Calculated properties

formula & system & functional & remark & thermochemical threshold at 0 K [eV] \\
\hline
gas-phase dissociative electron attachment e⁻ + Zr(iPr)Cl3 → Zr(iPr)Cl2 + Cl⁻ & - & CCSD(T)//ωB97X-D3(BJ) & not checked against measurements & 1.54 \\
gas-phase dissociative electron attachment e⁻ + CrO2(OH)(OtBu) → CrO(OH)(OtBu)⁻ + O & - & B2GP-PLYP-D3(BJ)//ωB97X-D3(BJ) & not checked against measurements; the double hybrid and the other functionals disagree & 4.69 \\
gas-phase ion-pair formation e⁻ + YCp2Br → YCp2⁺ + Br⁻ + e⁻ & - & PBE0-D3(BJ)//ωB97X-D3(BJ) & not checked against measurements & 6.33 \\
gas-phase dissociative ionization e⁻ + SnH2(NMe2) → SnH2 + NMe2⁺ (rearranged) + 2 e⁻ & - & r2SCAN-D4//ωB97X-D3(BJ) & not checked against measurements & 7.62 \\
gas-phase dissociative electron attachment e⁻ + InCl₂(hfac) → InCl₂ + hfac⁻ & hfac: hexafluoroacetylacetonato & PBE0-D3(BJ)//ωB97X-D3(BJ) & not checked against measurements & -0.33 \\
gas-phase dissociative electron attachment e⁻ + Sn(MeCp)2 → Sn(MeCp)⁻ (rearranged) + MeCp & - & r2SCAN-D4//ωB97X-D3(BJ) & not checked against measurements & 1.61 \\
gas-phase dissociative electron attachment e⁻ + WF6(thf) → WF5(thf)⁻ + F & thf: tetrahydrofuran & PBE0-D3(BJ)//ωB97X-D3(BJ) & not checked against measurements & 2.27 \\
gas-phase dissociative ionization e⁻ + InMe2(NC4H8) → InMe2 + NC4H8⁺ (rearranged) + 2 e⁻ & ligand: pyrrolidino & CCSD(T)//ωB97X-D3(BJ) & not checked against measurements & 8.00 \\
gas-phase dissociative electron attachment e⁻ + Sc(NEtMe)2(OH) → Sc(NEtMe)2⁻ + OH & - & r2SCAN-D4//ωB97X-D3(BJ) & not checked against measurements & 4.88 \\
gas-phase dissociative ionization e⁻ + TaEtCl4 → TaEtCl3 + Cl⁺ + 2 e⁻ & - & CCSD(T)//ωB97X-D3(BJ) & not checked against measurements & 16.76 \\
gas-phase dissociative ionization e⁻ + Hf(allyl)(NMe2)3 → Hf(NMe2)3 + allyl⁺ + 2 e⁻ & - & ωB97M-V//ωB97X-D3(BJ) & not checked against measurements & 11.08 \\
gas-phase dissociative ionization e⁻ + LaCp2(SiH3) → LaCp2 + SiH3⁺ + 2 e⁻ & - & B2GP-PLYP-D3(BJ)//ωB97X-D3(BJ) & not checked against measurements & 10.65 \\
the gas-phase dissociative electron attachment e⁻ + MoCl5(OH) → MoCl4(OH)⁻ + Cl & - & CCSD(T)//ωB97X-D3(BJ) & not checked against measurements; a large triples correction & -2.72 \\
gas-phase dissociative electron attachment e⁻ + Mg(OH)(acac) → Mg(acac)⁻ + OH & acac: acetylacetonato & PBE0-D3(BJ)//ωB97X-D3(BJ) & not checked against measurements & 4.14 \\
gas-phase dissociative ionization e⁻ + TeMe(OtBu) → TeMe + OtBu⁺ (rearranged) + 2 e⁻ & - & PBE0-D3(BJ)//ωB97X-D3(BJ) & not checked against measurements & 7.99 \\
gas-phase dissociative electron attachment e⁻ + BMe2(acac) → BMe(acac)⁻ + CH3 & acac: acetylacetonato & CCSD(T)//ωB97X-D3(BJ) & not checked against measurements & 2.22 \\